| compound | space group | theory | computed E_gap [eV] |
|---|---|---|---|
| SnRh2Y2 | C2/c | HSE06 | 0.0 |
| PdBiAgS3 | P2_12_12_1 | HSE06 | 1.5 |
| BaBiO2I | Cmcm | HSE06 | 4.0 |
| IrAgSrF6 | P-31c | HSE06 | 3.8 |
| V4CaO10 | Pmm2 | HSE06 | 1.6 |
| Ga2Cu2ScLa | P-3m1 | r2SCAN | 0.0 |
| BiAg2BaSb | P4/nmm | HSE06 | 0.0 |
| Sn3Ti12Hf | Pmmm | r2SCAN | 0.0 |